First-principles data

PBEsol predicts that the band of the C-C stretch of CH3 bonded to C (the 3rd highest in wavenumber of 3 such; 2 modes per cell) at the reacting site after the step O-H* + Mo(NtBu)2(NMe2)2 → O-Mo(NtBu)2(NMe2)* + HNMe2 on α-cristobalite SiO2(101) surface with 4.9 single silanol groups per nm² (slab model with a cell area of 1.6 nm²) (remark: the product may have lower forms) has an average bond length for the stretching mode of 1.530 Å. r2SCAN+rVV10 predicts that the band of the antisymmetric Si-C stretch of CH3 bonded to Si (mixed with the rock of CH3 bonded to Si; 2 modes per cell) at the reacting site after the step SiMe3(NMe2) → SiMe3* + NMe2* on bare Si(100), with buckled dimers (p(2×2)) (1.2 nm² cell) (remark: the product may have lower forms) has an average bond length for the stretching mode of 1.875 Å, a bond-parallel Cartesian force constant k∥ between the two bonded atoms of 13.9 eV/Å² and a proportion of the band due to the named motion of 53 %. PBEsol gives the band of the C-C stretch of CH bonded to two C and Ir (mixed with the C-C stretch of C bonded to three C; one mode per cell) at the reacting site after the step Pt(MeCp)Me3 → Pt(MeCp)Me2* + Me* on uncovered (111) face of iridium (slab model with a cell area of 1.0 nm²) (remark: other bonds also changed, which the equation doesn't show; the product may have lower forms) an average bond length for the stretching mode of 1.447 Å. rev-vdW-DF2 predicts that the band of the symmetric N-H stretch of weakly hydrogen-bonded NH2 bonded to Si (5 modes per cell) at the reacting site before the step N-MoF5* + NH3 → N-MoF4(NH2)* + HF (earlier: MoF6 binds at N-H and loses F as HF; one surface proton had also moved) on β-Si3N4(0001) functionalized with NH2 at 6.0/nm² and NH at 6.0/nm² (slab model with a cell area of 1.5 nm²) has an average bond length for the stretching mode of 1.022 Å. PBEsol predicts that the band of the O-H stretch of hydrogen-bonded OH bonded to two Hf (one mode per cell) at the reacting site before the step O-H* + O-MoO2Cl* → (O)2MoO2* + HCl (earlier: MoO2Cl2 binds at O-H and loses Cl as HCl) on hydroxylated monoclinic HfO2(001), with 7.6 bridging OH per nm² (1.1 nm² cell) has an average bond length for the stretching mode of 1.034 Å. HSE06-D3(BJ) predicts that the band of the Al-O stretch of OH bonded to Al (mixed with the bend of OH bonded to Al; motion of the slab's own bonds; 4 modes per cell) at the reacting site before the step O-H* + HfCl4 → O-HfCl3* + HCl on AlN(10-10), with one OH on each top Al and one H on each top N (0.9 nm² cell) has an average bond length for the stretching mode of 1.734 Å. r2SCAN+rVV10 gives the band of the C-H stretch of CH3 bonded to C (the higher in wavenumber of 2 such; 2 modes per cell) at the reacting site after the step SiH3(NiPr2) → SiH3* + NiPr2* on bare Mo(110) (1.1 nm² cell) (remark: the product may have lower forms) an average bond length for the stretching mode of 1.094 Å and a bond-parallel Cartesian force constant k∥ between the two bonded atoms of 29.8 eV/Å². PBEsol predicts that the band of the O-H stretch of hydrogen-bonded OH bonded to Ga and In (one mode per cell) at the reacting site after the step O-H* + O-MoO2Cl* → (O)2MoO2* + HCl (earlier: MoO2Cl2 binds at O-H and loses Cl as HCl) on amorphous InGaZnO4 surface with 6.9 OH groups per nm² (slab model with a cell area of 1.2 nm²) (remark: one small patch, and a learned potential made the glass; the product may have lower forms) has an average bond length for the stretching mode of 1.004 Å. PBEsol predicts that the band of the C-H stretch of CH bonded to two C and Ru (5 modes per cell) at the reacting site after the step O-H* + RuCp2 → O-Ru(C5H5)* + CpH on hydroxylated α-Al2O3(0001), with 15.3 bridging OH per nm² (1.4 nm² cell) (remark: the product may have lower forms) has an average bond length for the stretching mode of 1.093 Å. r2SCAN+rVV10 predicts that the band of the O-H stretch of weakly hydrogen-bonded OH bonded to three La (2 modes per cell) at the reacting site after the step O-H* + MoO2Cl2 → O-MoO2Cl* + HCl on hydroxylated hexagonal La2O3(0001) with 10.0 × 10¹⁴ OH per cm² (slab model with a cell area of 1.2 nm²) (remark: one of several forms of this termination; the product may have lower forms) has an average bond length for the stretching mode of 0.964 Å, a bond-parallel Cartesian force constant k∥ between the two bonded atoms of 48.9 eV/Å² and a H-bond length, H to Cl or O of 2.59 Å. rev-vdW-DF2 predicts that the band of the C-C stretch of CH bonded to two C, Pt and Ru (mixed with the bend of CH bonded to two C, Pt and Ru; C-C stretch of C bonded to three C and Pt; the higher in wavenumber of 2 such; one mode per cell) at the reacting site after the step Pt(MeCp)Me3 → C9H15Pt* + H* (Pt(MeCp)Me3 dissociates at a C-H bond of the ring's methyl) on bare Ru(0001) (1.0 nm² cell) (remark: the product may have lower forms) has an average bond length for the stretching mode of 1.479 Å. r2SCAN+rVV10 predicts that the band of the S-H stretch of weakly hydrogen-bonded SH2 bonded to Zn (the 4th highest in wavenumber of 4 such; one mode per cell) on ZB ZnS(110) at a coverage of 1 H2S per top-layer Zn (2/3 as H2S*, 1/3 as SH* + H*) (slab model with a cell area of 1.2 nm²) has an average bond length for the stretching mode of 1.371 Å, a bond-parallel Cartesian force constant k∥ between the two bonded atoms of 19.7 eV/Å² and a H···S H-bond distance of 2.38 Å. rev-vdW-DF2 predicts that the band of the Zr-F stretch of F bonded to two Zr (mixed with the antisymmetric Zr-F stretch of F bonded to three Zr; the higher in wavenumber of 2 such; 8 modes per cell) on fluorinated monoclinic ZrO2(-111), with 18.0 F per nm² (slab model with a cell area of 1.3 nm²) has an average bond length for the stretching mode of 2.035 Å. r2SCAN+rVV10 gives the band of the antisymmetric Sn-O stretch of O bonded to Hf and three Sn (the higher in wavenumber of 2 such; one mode per cell) at the reacting site after the step HfCl4 → HfCl3* + Cl* on clean (110) facet of rutile SnO2 (slab model with a cell area of 1.3 nm²) (remark: the product may have lower forms) an average bond length for the stretching mode of 2.140 Å and a bond-parallel Cartesian force constant k∥ between the two bonded atoms of 4.4 eV/Å². r2SCAN+rVV10 gives the band of the antisymmetric Hf-N stretch of N bonded to two C and Hf (mixed with the torsion of CH3 bonded to N; skeletal bend at N bonded to two C and Hf; 2 modes per cell) at the reacting site after the step C-H* + Hf(NMe2)4 → C-Hf(NMe2)3* + HNMe2 on (111)-oriented diamond with hydrogen termination (one H per topmost C) (slab model with a cell area of 0.9 nm²) (remark: the product may have lower forms) an average bond length for the stretching mode of 2.036 Å and a bond-parallel Cartesian force constant k∥ between the two bonded atoms of 17.7 eV/Å². r2SCAN+rVV10 gives the band of the Si-C stretch of CH3 bonded to Si (one mode per cell) at the reacting site after the step SiMe3(NMe2) → SiMe3* + NMe2* on uncovered (110) face of tungsten (slab model with a cell area of 1.1 nm²) (remark: the product may have lower forms) an average bond length for the stretching mode of 1.900 Å and a bond-parallel Cartesian force constant k∥ between the two bonded atoms of 11.7 eV/Å². r2SCAN+rVV10 predicts that the band of the Mo-O stretch of O bonded to Mo (one mode per cell) at the reacting site after the step MoO2Cl* → MoO2* + Cl* (earlier: MoO2Cl2 dissociates at its bond to Cl) on bare anatase TiO2(101) (1.2 nm² cell) (remark: the product may have lower forms) has an average bond length for the stretching mode of 1.673 Å and a bond-parallel Cartesian force constant k∥ between the two bonded atoms of 52.3 eV/Å².